Simulation summary

the surface reaction CH3OH(ads) → CH2OH(ads) + H(ads) on Cp-covered Mo(110) (2.3 Cp nm⁻²) (1.75 nm² cell) was studied in rev-vdW-DF2 (remark: this method missed its lab check on clean surfaces' barriers; the clean surface's cell may differ in width), where its energy of the transition state less that on the clean surface, both relative to the gas equals 0.15 eV.

the reaction Ru(C2H5)Cp(CO)2* + O* → Ru(C2H4)Cp(CO)2* + OH* on Ru(10-15) precovered with 5.9 O per nm² (1.69 nm² cell) was studied in optB88-vdW//rev-vdW-DF2 (remark: the same calculation in rev-vdW-DF2 missed its lab check on clean surfaces' barriers; the layer rearranges into a higher form than its reference, and a lower one may exist; the search may have missed a lower arrangement of the layer; the clean surface was searched harder than the layer; the clean surface's cell may differ in width; it binds differently on the clean surface), where its energy of the transition state less that on the clean surface, both relative to the gas equals 1.49 eV.

Within RPBE//rev-vdW-DF2, the reaction Rh(cod)(Cp)* + O* → Rh(cyclo[CH2CH2CHCHCH2CHCHCH])(Cp)* + OH* on Rh(111) precovered with 7.6 O per nm² (1.57 nm² cell, cod: 1,5-cyclooctadiene) (remark: the layer rearranges into a higher form than its reference, and a lower one may exist; the search may have missed a lower arrangement of the layer; the clean surface's cell may differ in width; it binds differently on the clean surface) is found to have an energy of the transition state less that on the clean surface, both relative to the gas of -0.18 eV.